Task: estimate the DFT-r2SCAN result for interstitial H near the interface of amorphous Al2O3 on ZnO(11-20) (2.7 Å into the amorphous Al2O3 from interface 1, bonded to 1 O at charge +1, bonded to 2 Al at charge -1) (remark: one site in one model; a metastable level in HSE06; not converged with the cell's size; the same calculation in HSE06 missed its lab check).
Answer: Et − Ev (0/-1), ZnO 0.40 eV